DFT results

Al6N5P in P31m, C incorporated on the P sublattice (CP), 1 in every 6 substituted
functional: r2SCAN
net spin magnetisation per cell: 1 μB
largest atomic spin magnetic moment: 0.339 μB

YbMnSb2 in P4/nmm, neutral vacant Sb site (VSb) (8-fold site), simulation box of 32 atoms
functional: HSE06
remark: doubtful; 4f moments left out
net spin magnetisation per cell: 0.250 μB
largest atomic spin magnetic moment: 4.138 μB

MgAl2GeO6 in C2/c, Au incorporated on the Mg sublattice (AuMg), 1 in every 4 substituted
functional: TM
net spin magnetisation per cell: 1 μB
largest atomic spin magnetic moment: 0.510 μB

GaAl3P3As in Pm, neutral vacant As site (VAs), simulation box of 32 atoms
functional: r2SCAN
remark: doubtful: the moment doesn't fit the electron count, so bands are partly filled on this k-mesh
net spin magnetisation per cell: 0.694 μB
largest atomic spin magnetic moment: 0.124 μB

Hf3ZrS7Se in Pm, vanadium incorporated on the Hf sublattice (site 2 of 3), 1 in every 6 substituted
functional: LDA
net spin magnetisation per cell: 1 μB
largest atomic spin magnetic moment: 1.133 μB

BaPdI4O12 in P1, Sn incorporated on the I sublattice (SnI) (site 3 of 4), with 25% tin
functional: HLE17
net spin magnetisation per cell: 1 μB
largest atomic spin magnetic moment: 0.370 μB

strontium orthovanadate (Sr3V2O8) in R-3m, Ti incorporated on the vanadium sublattice (Ti_V), 1 in every 4 substituted
functional: r2SCAN
net spin magnetisation per cell: 1 μB
largest atomic spin magnetic moment: 0.239 μB

kesterite copper zinc germanium sulfide in I-4, Ta incorporated on the Ge sublattice (TaGe), 1 in every 4 substituted
functional: r2SCAN
net spin magnetisation per cell: 0.999 μB
largest atomic spin magnetic moment: 0.644 μB

pyrite-type tin dioxide in Pa-3, Rh incorporated on the Sn sublattice (RhSn), 1 in every 16 substituted
functional: TM
net spin magnetisation per cell: 0.995 μB
largest atomic spin magnetic moment: 0.548 μB

HgTe in P3221, Mn substituting for Hg, 1 in 12
functional: WC
net spin magnetisation per cell: 4.999 μB
largest atomic spin magnetic moment: 4.190 μB

tetradymite-type Sb2SeTe2, Mn incorporated on the Sb sublattice (MnSb), 1 in every 14 substituted
functional: PBEsol+SOC
net spin magnetisation per cell: 4.042 μB
largest atomic spin magnetic moment: 3.829 μB
highest atom-resolved orbital moment mL in absolute value: 0.043 μB

In8P6AsSb in Amm2, neutral vacant In site (VIn) (next to 1 As, 2 P and 1 Sb), simulation box of 32 atoms
functional: MS0
remark: doubtful
net spin magnetisation per cell: 0.478 μB
largest atomic spin magnetic moment: 0.056 μB

rock-salt niobium carbide, Cr incorporated on the Nb sublattice (CrNb), 1 in every 16 substituted
functional: r²SCAN+rVV10
remark: doubtful
net spin magnetisation per cell: 1.353 μB

V4O3F5 in Imm2, Zr substituting for V (next to 3 F and 3 O), 1 in 12
functional: PBEsol
net spin magnetisation per cell: 26 μB
largest atomic spin magnetic moment: 2.055 μB

alpha-AgGaO2 in R-3m, Cr substituting for Ga, 25% Cr
functional: AM05
net spin magnetisation per cell: 3 μB
largest atomic spin magnetic moment: 2.723 μB

BeHg3S4 in I-42m, Ag incorporated on the Hg sublattice (AgHg) (site 1 of 2), 1 in every 24 substituted
functional: r2SCAN
net spin magnetisation per cell: 0.921 μB
largest atomic spin magnetic moment: 0.151 μB